Simulation summary

PET-OMAD-S (machine-learned potential) gives luzonite (Cu3AsS4) a second-order elastic constant C44 of 41.72 GPa, a Hill-averaged Poisson ratio of 0.343, a longitudinal wave velocity of the polycrystalline aggregate of 5.123 km/s, a transverse sound velocity v_t of the polycrystalline aggregate of 2.502 km/s and a Θ_D (elastic) of 320.6 K. When Cu3AsS4 (phase not stated) is measured, the longitudinal speed of sound is 5.5 km/s (298 K, ultrasound) and the transverse speed of sound is 3.3 km/s (298 K, ultrasound).

SevenNet-0 (machine-learned potential) predicts that MgZn3Se2Te2 (space group P3m1) has a second-order elastic constant C44 of 13.72 GPa, a Hill-averaged Poisson ratio of 0.338, a longitudinal wave velocity of the polycrystalline aggregate of 3.760 km/s, a transverse sound velocity v_t of the polycrystalline aggregate of 1.858 km/s and a Θ_D (elastic) of 205.3 K.

PET-OMAD-S+D3(BJ) (machine-learned potential) predicts that Li2CuPS4 (space group I-4) has a second-order elastic constant C44 of 29.31 GPa, a highest Γ-point phonon frequency of the simulation cell of 521.1 cm-1, a Hill-averaged Poisson ratio of 0.351, a longitudinal wave velocity of the polycrystalline aggregate of 5.203 km/s, a transverse sound velocity v_t of the polycrystalline aggregate of 2.494 km/s and a Θ_D (elastic) of 322.1 K.

GFN1-xTB (tight binding) predicts that In2AlP2As (space group P3m1) has a second-order elastic constant C44 of 18.56 GPa, a Hill-averaged Poisson ratio of 0.348, an empirical Vickers hardness estimate of 3.261 GPa, a longitudinal wave velocity of the polycrystalline aggregate of 4.574 km/s, a transverse sound velocity v_t of the polycrystalline aggregate of 2.205 km/s and a Θ_D (elastic) of 254.0 K.

DFT-PBEsol predicts that CdInPTe (space group R3m) has a second-order elastic constant C44 of 17.04 GPa, a Hill-averaged Poisson ratio of 0.324, a longitudinal wave velocity of the polycrystalline aggregate of 3.800 km/s, a transverse sound velocity v_t of the polycrystalline aggregate of 1.939 km/s and a Θ_D (elastic) of 209.5 K.

DFT-r2SCAN predicts that TiTaW2 (space group F-43m) has a second-order elastic constant C44 of 76.52 GPa, a Hill-averaged Poisson ratio of 0.348, a longitudinal wave velocity of the polycrystalline aggregate of 4.721 km/s, a transverse sound velocity v_t of the polycrystalline aggregate of 2.277 km/s and a Θ_D (elastic) of 299.8 K.

PBE0+SOC predicts that Ag3NO3S (space group R3c) has a second-order elastic constant C44 of 15.73 GPa, a highest Γ-point phonon frequency of the simulation cell of 1072 cm-1, a Hill-averaged Poisson ratio of 0.313, a longitudinal wave velocity of the polycrystalline aggregate of 2.681 km/s, a transverse sound velocity v_t of the polycrystalline aggregate of 1.400 km/s and a Θ_D (elastic) of 189.4 K.

DFT (LDA) predicts that B2 MgY (space group Pm-3m) has a second-order elastic constant C44 of 41.94 GPa and a Hill-averaged Poisson ratio of 0.293. As measured, MgY (Pm-3m) has a C44 of 39 GPa.

PET-MAD-S 1.6 (machine-learned potential) gives Hg4SSeTe2 (space group I-42m) a second-order elastic constant C44 of 19.30 GPa, a Hill-averaged Poisson ratio of 0.366, a longitudinal wave velocity of the polycrystalline aggregate of 2.818 km/s, a transverse sound velocity v_t of the polycrystalline aggregate of 1.294 km/s and a Θ_D (elastic) of 137.3 K.

SevenNet-0 (machine-learned potential) predicts that ZrAlSe (space group P4/nmm) has a second-order elastic constant C44 of 35.70 GPa and a Hill-averaged Poisson ratio of 0.341.

SevenNet-l3i5 (machine-learned potential) gives Ag2ZnPbTe4 (space group I-4) a second-order elastic constant C44 of 10.79 GPa, a Hill-averaged Poisson ratio of 0.377, a longitudinal wave velocity of the polycrystalline aggregate of 2.638 km/s, a transverse sound velocity v_t of the polycrystalline aggregate of 1.172 km/s and a Θ_D (elastic) of 121.2 K.

DFT-r2SCAN predicts that Mn3SnAs (space group P-4m2) (remark: doubtful: the cell is unstable against strain in DFT) has a second-order elastic constant C44 of 1.23 GPa and a Hill-averaged Poisson ratio of 0.445.

DFT-PBEsol predicts that Ti2VZn (space group P4/mmm) has a second-order elastic constant C44 of 62.88 GPa, a Drude ħω_p (rms average over x, y and z) of 4.410 eV, an unscreened plasma energy in the basal plane of 4.680 eV, an intraband plasma energy for polarisation parallel to the c axis of 3.813 eV, an orientation-averaged ρλ product of 7.819 10⁻¹⁶ Ω m² and a ρ_0λ within the basal plane of 6.945 10⁻¹⁶ Ω m².

DFT-PBEsol gives RbAlIn2I6 (space group R3) a second-order elastic constant C44 of 5.70 GPa.

PET-OMat-S (machine-learned potential) gives Hg7S3SeTe3 (space group R3m) a second-order elastic constant C44 of 12.47 GPa, a Hill-averaged Poisson ratio of 0.337, a longitudinal wave velocity of the polycrystalline aggregate of 2.806 km/s, a transverse sound velocity v_t of the polycrystalline aggregate of 1.391 km/s and a Θ_D (elastic) of 146.9 K.

DFT-PBEsol predicts that MgRhAgGa (space group F-43m) has a second-order elastic constant C44 of 68.54 GPa, a Drude ħω_p (rms average over x, y and z) of 6.950 eV, an orientation-averaged ρλ product of 8.413 10⁻¹⁶ Ω m² and a Hill-averaged Poisson ratio of 0.392.

PET-MAD-S 1.6 (machine-learned potential) predicts that BaHf2As2 (space group I4/mmm) has a second-order elastic constant C44 of 26.81 GPa, a Hill-averaged Poisson ratio of 0.302, a longitudinal wave velocity of the polycrystalline aggregate of 3.409 km/s, a transverse sound velocity v_t of the polycrystalline aggregate of 1.815 km/s and a Θ_D (elastic) of 205.0 K.

DFT (LDA) predicts that GeBi2Se4 (space group R3m) has a second-order elastic constant C44 of 8.34 GPa and a Hill-averaged Poisson ratio of 0.325.

PET-OMat-S (machine-learned potential) gives ZrNi2In3 (space group P6/mmm) a second-order elastic constant C44 of 66.42 GPa, a Hill-averaged Poisson ratio of 0.309, a longitudinal wave velocity of the polycrystalline aggregate of 4.594 km/s, a transverse sound velocity v_t of the polycrystalline aggregate of 2.413 km/s and a Θ_D (elastic) of 302.2 K.

DFT-HSE06 predicts that KNa2As (space group Fm-3m) has a second-order elastic constant C44 of 16.52 GPa, a Hill-averaged Poisson ratio of 0.248, a longitudinal wave velocity of the polycrystalline aggregate of 4.037 km/s, a transverse sound velocity v_t of the polycrystalline aggregate of 2.338 km/s and a Θ_D (elastic) of 264.7 K.

DFT-HSE06 gives ZrAuIn (space group P-6m2) a second-order elastic constant C44 of 51.54 GPa, a Hill-averaged Poisson ratio of 0.288, a longitudinal wave velocity of the polycrystalline aggregate of 4.281 km/s, a transverse sound velocity v_t of the polycrystalline aggregate of 2.335 km/s and a Θ_D (elastic) of 284.2 K.

PET-OMat-S (machine-learned potential) gives ordered Cd0.25Mg0.75O (space group R-3m) a second-order elastic constant C44 of 78.71 GPa, a Hill-averaged Poisson ratio of 0.243, a longitudinal wave velocity of the polycrystalline aggregate of 7.265 km/s, a transverse sound velocity v_t of the polycrystalline aggregate of 4.233 km/s and a Θ_D (elastic) of 635.6 K.

DFT-PBEsol gives LiInAs (space group P-3m1) a second-order elastic constant C44 of 26.71 GPa, a Hill-averaged Poisson ratio of 0.240, a longitudinal wave velocity of the polycrystalline aggregate of 4.082 km/s, a transverse sound velocity v_t of the polycrystalline aggregate of 2.388 km/s and a Θ_D (elastic) of 279.2 K.

PET-OMat-S (machine-learned potential) predicts that ZnIn4N4S (space group R3m) has a second-order elastic constant C44 of 29.48 GPa, a Hill-averaged Poisson ratio of 0.323, a longitudinal wave velocity of the polycrystalline aggregate of 5.216 km/s, a transverse sound velocity v_t of the polycrystalline aggregate of 2.665 km/s and a Θ_D (elastic) of 346.9 K.

PET-OMat-S (machine-learned potential) predicts that ordered ScTe0.5S0.5 (space group R3m) has a second-order elastic constant C44 of 58.98 GPa, a Hill-averaged Poisson ratio of 0.250, a longitudinal wave velocity of the polycrystalline aggregate of 5.449 km/s, a transverse sound velocity v_t of the polycrystalline aggregate of 3.144 km/s and a Θ_D (elastic) of 375.0 K.

PET-OMat-S (machine-learned potential) gives Ga3Al2BN6 (space group P3m1) a second-order elastic constant C44 of 92.74 GPa, a Hill-averaged Poisson ratio of 0.400, an empirical Vickers hardness estimate of 6.129 GPa, a longitudinal wave velocity of the polycrystalline aggregate of 7.170 km/s, a transverse sound velocity v_t of the polycrystalline aggregate of 2.924 km/s and a Θ_D (elastic) of 451.0 K.

PET-MAD-S 1.6 (machine-learned potential) predicts that Ca2Sn2GeP (space group P4mm) has a second-order elastic constant C44 of 20.29 GPa, a Hill-averaged Poisson ratio of 0.295, a longitudinal wave velocity of the polycrystalline aggregate of 3.981 km/s, a transverse sound velocity v_t of the polycrystalline aggregate of 2.148 km/s and a Θ_D (elastic) of 238.7 K.

PET-OMat-S (machine-learned potential) gives HfSn3S7Se (space group R3m) a second-order elastic constant C44 of 20.50 GPa, a Hill-averaged Poisson ratio of 0.239, a longitudinal wave velocity of the polycrystalline aggregate of 3.778 km/s, a transverse sound velocity v_t of the polycrystalline aggregate of 2.214 km/s and a Θ_D (elastic) of 251.1 K.

PET-OMat-S (machine-learned potential) gives Ti5WCu2 (space group I4/mmm) a second-order elastic constant C44 of 63.06 GPa, a Hill-averaged Poisson ratio of 0.376, a longitudinal wave velocity of the polycrystalline aggregate of 4.856 km/s, a transverse sound velocity v_t of the polycrystalline aggregate of 2.168 km/s and a Θ_D (elastic) of 291.4 K.

MACE-MPA-0 (machine-learned potential) predicts that BaIr2O6 (space group P-31m) has a second-order elastic constant C44 of 24.25 GPa, a Hill-averaged Poisson ratio of 0.362, a longitudinal wave velocity of the polycrystalline aggregate of 4.096 km/s, a transverse sound velocity v_t of the polycrystalline aggregate of 1.904 km/s and a Θ_D (elastic) of 253.8 K.

DFT-PBEsol gives Ag3TaSe4 (space group P-43m) a second-order elastic constant C44 of 8.22 GPa, a Hill-averaged Poisson ratio of 0.297, a longitudinal wave velocity of the polycrystalline aggregate of 2.636 km/s, a transverse sound velocity v_t of the polycrystalline aggregate of 1.417 km/s and a Θ_D (elastic) of 154.2 K.

MACE-MPA-0 (machine-learned potential) gives NbNiB (space group P-62m) a second-order elastic constant C44 of 143.4 GPa, a Hill-averaged Poisson ratio of 0.294, a longitudinal wave velocity of the polycrystalline aggregate of 6.695 km/s, a transverse sound velocity v_t of the polycrystalline aggregate of 3.619 km/s and a Θ_D (elastic) of 539.3 K.